Simulation summary

Within DFT-HSE06, Pd7Fe (space group Fmmm) is found to have an average DOS within approximately ±0.4 eV of the Fermi level of 0.485 states/eV per atom, a DOS spin polarization near E_F of -54.79 % and a maximum atom-resolved spin moment of 3.847 μB.
Substitutional ruthenium on the platinum site in 1T-platinum disulphide (space group P-3m1) (1 in every 9 substituted) was studied in HLE17 (remark: doubtful: the moment doesn't fit the electron count, so bands are partly filled on this k-mesh), where its calculated electronic gap between occupied and empty levels equals 0.000 eV.
Within DFT-HSE06, the (101) surface of RhRuZr4 (space group P4/mmm) (9.4 Å thick) is found to have an E_vac − E_F of 2.99 eV.
The (100) surface of GaZn2Ti3 (space group Cmmm) (5.9 Å thick) was studied in DFT-HSE06, where its calculated E_g equals 0.00 eV.
Within BEEF-vdW, substitutional barium on the calcium site in ordered Sr0.5Ca0.5Pd2Sn (space group P-6m2) (1 in every 4 substituted) is found to have an average DOS within approximately ±0.4 eV of the Fermi level of 0.521 states/eV per atom.
Within MACE-MPA-0 (machine-learned potential), a neutral Te vacancy (site 1 of 3) in SnGe4S2Te3 (space group Cm) (30-atom cell, from the pure elements) is found to have a defect formation energy of 1.55 eV.
Within PBE0-1/3, GaHg2AgSe2S2 (space group Fmm2) is found to have a calculated E_g of 2.03 eV.
Substitutional phosphorus on the sulfur site (site 1 of 2) in CdCu2GeS3Te (space group Cm) (1 in every 12 substituted) was studied in DFT (LDA) (remark: doubtful: it includes the strain energy of another functional's geometry), where its ΔE_sub equals 1.34 eV.
The (101) surface of TiHf2Si2 (space group P4/mbm) (11.3 Å thick) was studied in DFT-HSE06, where its average DOS within approximately ±0.2 eV of the Fermi level equals 0.558 states/eV per atom.
Within DFT-PBEsol, VAg2BaS4 (space group I222) is found to have a formation energy from the elements of -0.87 eV/atom.
The (101) surface of Cs2PoCl2Br4 (space group I4/mmm) (12.5 Å thick) was studied in r2SCAN+SOC, where its IP equals 6.55 eV.
Cu substituting for Mn in MnFe2Pd4Ni5 (space group P4/mmm) (1 in 4) was studied in DFT-PBEsol, where its cell parameter a equals 3.690 Å, its lattice parameter c equals 10.77 Å, its average nearest-neighbor distance at the 12-coordinate dopant site equals 2.521 Å and its per-atom volume change ΔV/V_0 equals -0.264 %.
Within HISS, Nb5Ge3 (space group P63/mcm) is found to have an average DOS within approximately ±0.4 eV of the Fermi level of 0.467 states/eV per atom.
The (100) surface of Cu2CaGeS4 (space group I-42m) (11.6 Å thick) was studied in DFT-HSE06, where its specific surface energy equals 0.65 J m-2.
A two-dimensional crystal of NiPt3O8 (space group R-3m) (2-layer slab) was studied in DFT-HSE06, where its IP equals 8.46 eV.
Within DFT-r2SCAN, Sn2Sc6O (space group P-3m1) is found to have a cell parameter a of 6.323 Å, a lattice parameter c of 5.151 Å, a crystallographic density D_x of 4.871 g cm⁻³, a mean nearest-neighbour distance of 2.427 Å and a shortest interatomic distance of 2.222 Å.
Substitutional iron on the copper site in stannite CdCu2SiTe4 (space group I-42m) (1 in every 8 substituted) was studied in DFT-PBEsol, where its net spin magnetic moment per cell equals 3.002 μB and its maximum atom-resolved spin moment equals 2.463 μB.
Within vdW-DF2, the (110) surface of NiCo2Rb2S4 (space group Fmmm) (4.9 Å thick) is found to have a net magnetic moment μ of 0.44 μ_B/atom.
Within DFT-PBEsol, a (100) thin film of ZnSrAsF (thickness ~8 Å, Bi replacing the outermost As atoms) is found to have a mean nearest-neighbour distance of 2.455 Å, a z_max − z_min of the atomic positions of 7.292 Å and a nearest-neighbour distance from a substitution site to the rest of the slab of 2.590 Å.
The (110) surface of zirconium orthogermanate (space group I41/amd) (7.1 Å thick) was studied in SevenNet-l3i5+D3(BJ) (machine-learned potential), where its specific surface energy equals 1.36 J m-2.
The (11-20) surface of BaZn2Al (space group R-3m) (6.6 Å film) was studied in DFT-r2SCAN, where its calculated E_g equals 0.00 eV.
Co substituting for Cr in CrRh2Sn (space group P4/mmm) (1 in 8) was studied in DFT-r2SCAN, where its cell parameter a equals 4.157 Å, its lattice parameter c equals 3.532 Å, its average nearest-neighbor distance at the 12-coordinate dopant site equals 2.785 Å and its per-atom volume change ΔV/V_0 equals -0.489 %.
Within HISS, substitutional zinc on the gallium site (site 3 of 4) in Al5Ga5CdO16 (space group Cm) (1 in every 5 substituted) is found to have a calculated widest band gap in the vicinity of the Fermi level of 4.271 eV, a calculated electronic gap between occupied and empty levels of 0.339 eV, a net spin magnetic moment per cell of 1 μB and a maximum atom-resolved spin moment of 0.405 μB.
MoNb2Si2 (space group P4/mbm) was studied in DFT-HSE06, where its calculated E_g equals 0.00 eV.
Within rVV10, a neutral molybdenum vacancy defect in VMoSe4 (space group Pmma) (supercell of 24 atoms) is found to have an average DOS within approximately ±0.4 eV of the Fermi level of 0.562 states/eV per atom, a DOS spin polarization near E_F of -3.37 %, a net spin magnetic moment per cell of 0.708 μB and a maximum atom-resolved spin moment of 0.315 μB.
A neutral carbon vacancy defect in AgIrBa2C (space group P4/mmm) (supercell of 30 atoms) was studied in DFT-r2SCAN, where its average DOS within approximately ±0.4 eV of the Fermi level equals 0.529 states/eV per atom.
Within BEEF-vdW, substitutional palladium on the copper site in CuAgScY (space group P4mm) (1 in every 8 substituted) is found to have an average DOS within approximately ±0.4 eV of the Fermi level of 0.904 states/eV per atom.
Within DFT (LDA), Al2S3 (space group C2/m) is found to have a calculated lowest direct band-gap energy E_dir of 1.474 eV. In experiments on Al2S3 (P61), the band gap is 4.1 eV.
Within DFT-HSE06, the (001) surface of calcium fluorotitanate (space group Fm-3m) (12.3 Å thick) is found to have a mean nearest-neighbour distance of 1.903 Å, an extent of the slab's atomic coordinates along the surface normal of 11.96 Å and a shortest interatomic distance of 1.769 Å.
Substitutional selenium on the bismuth site in hexagonal tripotassium bismuthide (space group P63/mmc) (1 in every 6 substituted) was studied in DFT-PBEsol (remark: doubtful), where its net spin magnetic moment per cell equals 0.255 μB and its maximum atom-resolved spin moment equals 0.008 μB.
Sn3GeO5 (space group P21) was studied in DFT-HSE06, where its cell parameter a equals 5.426 Å, its lattice constant b equals 10.12 Å and its lattice parameter c equals 5.521 Å.
A neutral Ta vacancy in TaFe (space group Pm-3m) (32-atom cell, Ta-rich) was studied in SOGGA (remark: doubtful: it includes the strain energy of another functional's geometry), where its defect formation energy equals 3.36 eV.